At the GGA-PBEsol level, a slab model of the (111) surface of Co (cobalt) (about 10 Å thick, with Cu for the outermost Co) shows a net spin moment of 0.96 Bohr magnetons per atom. According to DFT-LDA, the (100) face of Fe2Ni3 (C2/m) (7.1 Å film) has a net spin moment of 1.51 Bohr magnetons per atom. At the GGA-PBE level, the (110) surface of GdVO4 (I41/amd) (7.7 Å film) shows a net spin moment of 1.17 Bohr magnetons per atom. According to GGA-PBE, FeCoPtPdNi8 (Pm) has a net spin moment of 0.87 Bohr magnetons per atom. According to GGA-PBE, the (11-20) face of CoCu (P-6m2) (7.4 Å film) has a net spin moment of 0.82 Bohr magnetons per atom. According to GGA-PBE, Na2MgMn3O8 (R-3m) has a net spin moment of 0.64 Bohr magnetons per atom. According to DFT-LDA, Be3MnCoZn3 (P-4m2) has a net spin moment of 0.20 Bohr magnetons per atom. According to DFT-LDA, the (111) face of Ni (nickel) (Fm-3m) (9.9 Å film) has a net spin moment of 0.59 Bohr magnetons per atom.